Calculated properties

crystal & space group & system & theory & result \\
\hline
F5P & P6_3/mmc & - & r²SCAN & electron band mass 0.68 mₑ \\
Bi2HfSb2Sr & Aem2 & +1.5% (100) biaxial strain & GGA-PBEsol & distance from strontium to the furthest atom in its first coordination sphere 3.575 Å; out-of-plane strain normal to (100) -1.398 % \\